DFT results

Q: What does DFT (PBEsol) give for WMo in No. 67 (biaxially strained by +2% in the (010) plane)?
A: The density of states within about 0.2 eV of the Fermi level is 0.572 states/eV per atom, the mean Fermi velocity is 7.137 10⁵ m/s, the energy relative to the unstrained cell is 18.41 meV/atom and the mean in-plane stress, positive in tension is 9.208 GPa.